Simulation summary

cubic RhZnSn(1 1 0) surface (space group F-43m), 4.3 Å slab / r²SCAN (remark: doubtful) / D(E) averaged from about 0.2 eV below to about 0.2 eV above EF 0.359 states/eV per atom
tetragonal ScHfN₂(1 1 0) surface (space group P4/mmm), 6.7 Å slab / r²SCAN / WF 1.93 eV
orthorhombic Cd₃S₂Se(0 1 0) surface (space group Fdd2), 12.5 Å slab / HSE12 / ionization potential 6.68 eV
monoclinic TaSnPt₂Se₈ (space group Pm) / LDA / calculated bandgap 0.00 eV
In3Ga5Se4S4 (space group P3m1), I substituting for Se (site 4 of 4), 1 in 12 / r2SCAN+rVV10 / ΔE_sub 1.68 eV
orthorhombic SnGe₂Si₃N₈ (space group Imm2), neutral missing silicon atom (4-fold site), 28-atom supercell, referenced to the pure elements / r²SCAN (remark: doubtful: the cell, or its vacuum, may be too small for this result) / defect formation energy 8.26 eV
orthorhombic Cs₂KRbAs₆ (space group Fmm2) / GGA-PBEsol / highest zone-center phonon frequency of the computed cell 283.5 cm⁻¹
InAl3As3Sb (space group P3m1), (11-20) surface, 10.4 Å film / GGA-PBEsol / ionization potential 5.03 eV